DFT results

compound & space group & method & Tc with μ* = 0.10 [K] & Tc with μ* = 0.16 [K] \\
\hline
PbYb & #123 & r2SCAN & 0.00 & 0.00 \\